Simulation summary

(101)-oriented Fe$_{4}$Ge$_{3}$As surface in Pm
functional: r2SCAN meta-GGA
specific surface energy: 1.25 J/m^2

(10$\bar{1}$)-oriented Y$_{6}$As$_{5}$ surface in C2/m
functional: r2SCAN meta-GGA
specific surface energy: 0.76 J/m^2

(100)-oriented ordered ZnTe$_{0.5}$Se$_{0.5}$ surface in P$\bar{4}$m2
functional: r2SCAN+rVV10
specific surface energy: 0.47 J/m^2

ZrTe4 in P21/m, (001) surface
functional: r2SCAN+rVV10
specific surface energy: 0.14 J/m^2

Ag2CdSiO4 in I-4, (101) surface
functional: r2SCAN meta-GGA
specific surface energy: 0.55 J/m^2

YVFe11 in Imm2, (130) surface
functional: r2SCAN meta-GGA
specific surface energy: 2.27 J/m^2

(110)-oriented IrTcHf$_{2}$ surface in Fm$\bar{3}$m
functional: r2SCAN meta-GGA
specific surface energy: 2.60 J/m^2

(0001)-oriented Mo$_{4}$Nb surface in R$\bar{3}$m
functional: r2SCAN meta-GGA
specific surface energy: 3.10 J/m^2

NiInSb in F-43m, (110) surface, no spin
functional: r2SCAN+rVV10
specific surface energy: 0.88 J/m^2

(21$\bar{3}$0)-oriented Bi$_{2}$NiHf$_{6}$ surface in P$\bar{6}$2m, non-spin-polarized
functional: r2SCAN meta-GGA
specific surface energy: 1.53 J/m^2

(210)-oriented mercury indium sulfide thiospinel surface
functional: r2SCAN meta-GGA
specific surface energy: 0.49 J/m^2

(20$\bar{2}$1)-oriented Al$_{5}$Ta surface in P6$_{3}$22
functional: r2SCAN+rVV10
specific surface energy: 1.71 J/m^2